SrCuIn (space group C2/m); r²SCAN; strontium electric field gradient (Vzz) 1.97 ×10²¹ V/m²; η of the EFG at Sr 0.13; absolute value of eQV_zz/h at the strontium nucleus 14.5 MHz; highest zero-field quadrupole resonance frequency of the Sr nuclei 2.41 MHz; copper electric field gradient (Vzz) -3.21 ×10²¹ V/m²; η of the EFG at Cu 0.98
AlWSi (space group P3212, trigonal); r²SCAN; tungsten electric field gradient (Vzz) -13.3 ×10²¹ V/m²; η of the EFG at W 0.00; aluminum electric field gradient (Vzz) -2.26 ×10²¹ V/m²; η of the EFG at Al 0.12; absolute value of eQV_zz/h at the aluminum nucleus 8.01 MHz; highest zero-field quadrupole resonance frequency of the Al nuclei 2.40 MHz
Ca5SrBr12 (space group C2/m, monoclinic); r2SCAN+rVV10; strontium electric field gradient (Vzz) 2.39 ×10²¹ V/m²; η of the EFG at Sr 0.00; absolute value of eQV_zz/h at the strontium nucleus 17.6 MHz; highest zero-field quadrupole resonance frequency of the Sr nuclei 2.94 MHz
Ir3WTi4 (space group I4/mmm, tetragonal); r²SCAN; titanium electric field gradient (Vzz) 0.20 ×10²¹ V/m²; η of the EFG at Ti 0.09; absolute value of eQV_zz/h at the titanium nucleus 1.22 MHz; highest zero-field quadrupole resonance frequency of the Ti nuclei 0.262 MHz; tungsten electric field gradient (Vzz) 1.02 ×10²¹ V/m²; η of the EFG at W 0.00
IrCa2O4 (space group I41/acd, tetragonal); r²SCAN; calcium electric field gradient (Vzz) -5.47 ×10²¹ V/m²; η of the EFG at Ca 0.64; absolute value of eQV_zz/h at the calcium nucleus 5.40 MHz; highest zero-field quadrupole resonance frequency of the Ca nuclei 1.11 MHz
Ag4Mg4Ba3 (space group Immm, orthorhombic); r²SCAN; magnesium electric field gradient (Vzz) -0.49 ×10²¹ V/m²; η of the EFG at Mg 0.30; absolute value of eQV_zz/h at the magnesium nucleus 2.35 MHz; highest zero-field quadrupole resonance frequency of the Mg nuclei 0.692 MHz
Ir3TiLa2Si4 (space group P-4m2, tetragonal); r²SCAN; lanthanum electric field gradient (Vzz) 4.21 ×10²¹ V/m²; η of the EFG at La 0.08; absolute value of eQV_zz/h at the lanthanum nucleus 21.0 MHz; highest zero-field quadrupole resonance frequency of the La nuclei 4.49 MHz; titanium electric field gradient (Vzz) 2.18 ×10²¹ V/m²; η of the EFG at Ti 0.00
Sn2Zn4Ba3 (space group C2/m, monoclinic); r²SCAN; tin electric field gradient (Vzz) -5.31 ×10²¹ V/m²; η of the EFG at Sn 0.64
Ag2LiIBr2 (space group Cmc21, orthorhombic); r2SCAN+rVV10; iodine electric field gradient (Vzz) -13.0 ×10²¹ V/m²; η of the EFG at I 0.21; absolute value of eQV_zz/h at the iodine nucleus 216 MHz; highest zero-field quadrupole resonance frequency of the I nuclei 64.1 MHz; bromine electric field gradient (Vzz) -7.78 ×10²¹ V/m²; η of the EFG at Br 0.46
RuAcO4Cl (space group C2/m, monoclinic); r²SCAN; actinium electric field gradient (Vzz) 7.08 ×10²¹ V/m²; η of the EFG at Ac 0.22; ruthenium electric field gradient (Vzz) 1.62 ×10²¹ V/m²; η of the EFG at Ru 0.52; absolute value of eQV_zz/h at the ruthenium nucleus 18.0 MHz; highest zero-field quadrupole resonance frequency of the Ru nuclei 5.16 MHz
MoSe2 (space group P-6m2, hexagonal); r2SCAN+rVV10; molybdenum electric field gradient (Vzz) -6.97 ×10²¹ V/m²; η of the EFG at Mo 0.00; absolute value of eQV_zz/h at the molybdenum nucleus 3.71 MHz; highest zero-field quadrupole resonance frequency of the Mo nuclei 1.11 MHz; selenium electric field gradient (Vzz) -10.9 ×10²¹ V/m²; η of the EFG at Se 0.00
Ca2Sr3Sb3 (space group P63/mcm, hexagonal); r2SCAN+rVV10; strontium electric field gradient (Vzz) -4.57 ×10²¹ V/m²; η of the EFG at Sr 0.50; absolute value of eQV_zz/h at the strontium nucleus 33.7 MHz; highest zero-field quadrupole resonance frequency of the Sr nuclei 5.50 MHz; calcium electric field gradient (Vzz) 0.26 ×10²¹ V/m²; η of the EFG at Ca 0.00
C2H3InO5 (space group I-42d); r2SCAN+rVV10; indium electric field gradient (Vzz) -5.32 ×10²¹ V/m²; η of the EFG at In 0.44; absolute value of eQV_zz/h at the indium nucleus 99.3 MHz; highest zero-field quadrupole resonance frequency of the In nuclei 16.3 MHz; carbon electric field gradient (Vzz) 4.45 ×10²¹ V/m²; η of the EFG at C 0.62
Au3Ga (space group Imm2); r²SCAN; gallium electric field gradient (Vzz) -3.35 ×10²¹ V/m²; η of the EFG at Ga 0.42; absolute value of eQV_zz/h at the gallium nucleus 13.8 MHz; highest zero-field quadrupole resonance frequency of the Ga nuclei 7.12 MHz
Ba8PN3Br4 (space group R-3m, rhombohedral); r2SCAN+rVV10; phosphorus electric field gradient (Vzz) 1.99 ×10²¹ V/m²; η of the EFG at P 0.00; nitrogen electric field gradient (Vzz) 0.78 ×10²¹ V/m²; η of the EFG at N 0.55; absolute value of eQV_zz/h at the nitrogen nucleus 0.386 MHz; highest zero-field quadrupole resonance frequency of the N nuclei 0.342 MHz
Os3MnZr2 (space group R-3m, rhombohedral); r²SCAN; zirconium electric field gradient (Vzz) 0.46 ×10²¹ V/m²; η of the EFG at Zr 0.00; absolute value of eQV_zz/h at the zirconium nucleus 1.95 MHz; highest zero-field quadrupole resonance frequency of the Zr nuclei 0.586 MHz; manganese electric field gradient (Vzz) -4.74 ×10²¹ V/m²; η of the EFG at Mn 0.00